First-principles data

[HISS] monoclinic HfO2 (P21/c), W interstitial defect (W_i), M_tot = 1 μ_B at q = -3, M_tot = 0 μ_B at q = -4 (remark: one charge is never the lowest (negative U); such values missed their lab check): vertical photoionisation energy for electron release from charge state -4 = 1.35 eV
[HISS] HfZrO4 (Pc), Fe on Hf's site, net spin 6 μB at charge 0 and 5 μB at charge -1 (remark: the same atoms are lower as another defect; the spin is unsure; the host also self-traps holes; such values missed their lab check): E_opt (vertical), hole photoionization to the valence band from charge 0 = 2.88 eV
[DD-r2SCAN] hexagonal La2O3 (P-3m1), substitutional Sn impurity at the La site (Sn_La), net spin moment: 0 μB for charge -1, 1 μB for charge -2, metastable defect configuration for charge -1 (remark: one charge is never the lowest (negative U); such values missed their lab check): vertical photoionisation energy for electron release from charge state -2 = 2.54 eV
[r²SCAN] wurtzite GaN (P63mc), Li on Ga's site next to Mg on Ga's site, net spin 1 μB at charge 0 and 2 μB at charge -1, in a metastable form at charge -1 (remark: the spin is unsure; such energies were too low in their lab check): vertical photoionisation energy for electron release from charge state -1 = 1.23 eV, vertical emission energy for radiative capture of a hole by the defect in charge state -1 = 1.14 eV
[HSE06] Si, F interstitial defect paired with substitutional C (F_i–C_Si), net spin moment: 1 μB for charge 0, 0 μB for charge -1, metastable defect configuration for charge -1 (remark: one charge is never the lowest (negative U); one charge would lose its carrier to a band; such energies were too low in their lab check): vertical photoionisation energy for electron release from charge state -1 = 0.16 eV, vertical emission energy for radiative capture of a hole by the defect in charge state -1 = 0.99 eV